transition-state theory on rev-vdW-DF2//r2SCAN+rVV10 (no better than guessing on published processes) predicts that the initial uptake of (1-ethyl-1,4-cyclohexadiene)(ethylbenzene)ruthenium after the inhibitor (dimethylamino)trimethylsilane (100 Pa; a full layer wherever it stays) on clean Ru(0001) compared with amorphous SiO2 with an OH density of 4.1 nm⁻² (precursor pressure at the surface 10 Pa) (remark: this method missed its lab check on sticking probabilities; first steps on ideal surfaces, not a film's selectivity; one patch of a glass that a learned potential made; the limits are for a further step that takes 1 s or no time; the reference surface relaxed to a lower form; the slab has a lower form; this approach missed its lab check on selectivity; uptake on Ru(0001) is rough; uptake on SiO2 is rough) has a lower limit of log10 of the uptake rate on Ru(0001) over that on SiO2 (150 °C) of 14.7, a lower limit of log10 of the uptake rate on Ru(0001) over that on SiO2 (250 °C) of 12.3, a upper limit of log10 of the uptake rate on Ru(0001) over that on SiO2 (150 °C) of 19.0 and a upper limit of log10 of the uptake rate on Ru(0001) over that on SiO2 (250 °C) of 15.7.